Computed values

A neutral titanium antisite on the tin site in TiSnS<sub>4</sub> [No. 82] (30 atoms per supercell) was studied in HSE06, where its calculated widest band gap in the vicinity of the Fermi level equals 2.128 eV and its calculated HOMO-LUMO energy gap ΔE<sub>HL</sub> equals 2.128 eV.

Within r²SCAN, a neutral vacancy on the magnesium sublattice (site 2 of 3) in Mg<sub>5</sub>ZnO<sub>6</sub> [No. 65] (24 atoms per supercell) (remark: doubtful: the moment doesn't fit the electron count, so bands are partly filled on this k-mesh) is found to have a total spin magnetic moment of the cell of 1.875 Bohr magnetons and a maximum spin magnetic moment on a single atom of 0.188 Bohr magnetons.

the w-boron nitride (10-10) surface [No. 186] (4.4 Å thin film) was studied in PBEsol, where its ionization potential (IP) equals 5.82 eV.

the Na<sub>2</sub>LiF<sub>3</sub> (10-10) surface [No. 164] (11.0 Å thin film) was studied in LAK, where its ionization potential (IP) equals 7.15 eV.

Within PBEsol, the SnGeS<sub>2</sub> (010) surface [No. 8] (3.9 Å thin film) is found to have an average nearest-neighbor distance of 2.488 Å, a height difference between the highest and lowest nuclei in the film of 2.195 Å and a shortest interatomic distance of 2.429 Å.

Within LDA, the (10-10) surface of NiAs-type MgTe [P63/mmc] (7.3 Å film) is found to have an ionization potential (IP) of 5.80 eV.

In experiments on SrTiO3 (cubic, Pm-3m), the formation enthalpy is -1684 kJ/mol. Within r²SCAN, tetragonal strontium titanate [No. 140] is found to have a ΔH<sub>f</sub> of -3.46 eV/atom.

Within HSE06, the (010) surface of TaNbP2 [Pc] (14.1 Å film) (remark: doubtful: the step to a band edge, which was taken from another method's bands, may not hold here) is found to have a calculated energy gap of 0.32 eV.

A carbon atom occupying a nitrogen lattice site (site 2 of 6) in GaAlN<sub>2</sub> [No. 8] (sublattice concentration 1/12) was studied in PBEsol, where its a equals 16.49 Å, its lattice parameter b equals 3.135 Å, its c-axis length equals 5.120 Å, its ⟨d⟩ from the doped site to its 4 NNs equals 1.954 Å and its relative change in volume per atom equals 1.116 %.

Within PBE, InAlO<sub>3</sub> [No. 12] is found to have a ΔH<sub>f</sub> of -2.17 eV/atom.

Within PBE+D3(BJ), a neutral selenium antisite on the sulfur site (site 1 of 5) in Mo<sub>4</sub>S<sub>5</sub>Se<sub>3</sub> [No. 6] (24-atom cell, μ<sub>i</sub> = μ<sub>i</sub>(pure element)) is found to have a defect formation energy of 0.50 eV.

The (11-20) surface of Li4Mg2AuGa [R3m] (6.9 Å film) was studied in SevenNet-l3i5 (machine-learned potential), where its surface formation energy equals 0.51 J/m2.

Within PBEsol, the K<sub>2</sub>RbCl<sub>3</sub> (110) surface [No. 139] (12.7 Å thin film) is found to have a surface formation energy of 0.12 J/m2.

the Hf<sub>2</sub>ZrCN<sub>2</sub> (001) surface [No. 139] (20.8 Å thin film) was studied in PBEsol, where its vacuum work function equals 2.46 eV.

Cs2Pd2PtS4 [Fmmm] was studied in LDA (remark: doubtful: it includes the strain energy of another functional's geometry), where its excess enthalpy over a mechanical mixture of Fmmm Cs<sub>2</sub>Pt<sub>3</sub>S<sub>4</sub> and Fmmm Cs<sub>2</sub>Pd<sub>3</sub>S<sub>4</sub> equals -2.579 meV per atom.

Within r²SCAN, the (110) surface of ThSiO4 [I41/amd] (7.6 Å film) is found to have an ionization potential (IP) of 7.24 eV.